Simulation summary

We ran r2SCAN+U on trigonal Fe₂O₃ (space group No. 152) and found that its formation energy is -1.54 eV/atom. In experiments on Fe2O3 (α, R-3c), the formation enthalpy is -824.2 kJ/mol (298 K).
When PbAl2Te4 (space group Cccm) is calculated with HSE06 with spin-orbit coupling, the excess of the least direct gap over the band gap by HSE06 with spin-orbit coupling is 0.09 eV and the narrowing of HSE06's band gap by spin-orbit coupling is 0.62 eV.
When tetragonal NaBiCd₂F₈ (space group No. 139) is calculated with r²SCAN, the formation energy is -2.62 eV/atom.
When orthorhombic Li₃CuS₂ (space group No. 72) is calculated with r²SCAN, the formation energy is -1.18 eV/atom.
We ran a learned potential, on a structure that the potential relaxed and DFT didn't on monoclinic La₂CeO₅ (space group No. 15) and found that its volume by a learned potential, on a structure that it relaxed and DFT didn't is 16.33 Å³ per atom, its formation energy by a learned potential, on a structure that it relaxed and DFT didn't is -3.740 eV per atom and its energy above rivals by a learned potential, on a structure that it relaxed and DFT didn't is 35 meV per atom.
We ran HSE06 on monoclinic KBiO₂ (space group No. 13) and found that its computed band gap is 2.43 eV.
When monoclinic Hg₂OBr (space group No. 15) is calculated with HSE06, the computed band gap is 2.46 eV.
When LiScSi (space group P-62m) is calculated with r²SCAN, the volume is 17.1 Å³/atom.